Simulation summary

Crystal; Symmetry; System; Method; Remark; Result
HgCd5S2Te4; P3m1; -; r2SCAN meta-GGA; -; volume 31.9 Å³ per atom
ordered Ga0.5Al0.5Se0.5S0.5; P3m1; -; MACE-MPA-0+D3(BJ) (machine-learned potential); -; highest zone-centre vibration of the computed cell 421.4 cm⁻¹
SrLi2O2; I41/amd; -; DFT (PBEsol); -; electron effective mass 0.44 electron masses
BaCdAl2Si; Imm2; -; SCAN; -; density of states within about 0.2 eV of the Fermi level 0.231 states/eV per atom
ordered Ta0.5Nb0.5Bi; Pmm2; -; DFT (PBEsol); without LO-TO splitting; highest zone-center phonon 215 cm⁻¹
Co2SnPb3; Fmm2; -; r2SCAN meta-GGA; -; volume 20.0 Å³ per atom
NaMgBN2; I-4m2; -0.75% uniaxial strain along [001]; DFT (PBEsol); -; "lowest optical phonon at the zone centre (negative if imaginary) 167.0 cm⁻¹; mean electronic relative permittivity 3.103; long-wavelength refractive index (mean over directions) 1.762; birefringence (extraordinary less ordinary index) 0.229"
HfTaSe2Te2; P2/m; -; r2SCAN+D3(BJ); -; volume 26.2 Å³ per atom
HfZrTiS6; Cm; under uniaxial strain of -1.2% in the [010] direction; rVV10; -; volume 21.7 Å³ per atom
TiFeCoSi; F-43m; -; MACE-MPA-0 (machine-learned potential); -; volume 11.4 Å³ per atom
In3AlPSb3; P3m1; -; DFT (PBEsol); -; "elastic constant C33 99.08 GPa; elastic constant C44 18.66 GPa; Poisson's ratio (Hill average) 0.307; Vickers hardness (empirical estimate) 3.235 GPa; longitudinal speed of sound in a polycrystal 3.856 km/s; transverse speed of sound in a polycrystal 2.033 km/s"
Cd5ZnSSe5; R3; +1% biaxial strain in the (0001) plane; HSE12s; -; volume 27.6 Å³ per atom
LuNiSiN; P4/nmm; -; SevenNet-l3i5 (machine-learned potential); -; volume 13.7 Å³ per atom
calcite (CaCO3); -; biaxially strained by +0.75% in the (10-10) plane; evGW0@r2SCAN; -; calculated band gap 8.39 eV
CaGe2AsP; P2/m; -; DFT-LDA; -; volume 20.5 Å³ per atom
WMo3S8; P-6m2; -; r2SCAN+D3(BJ); -; formation energy -1.05 eV per atom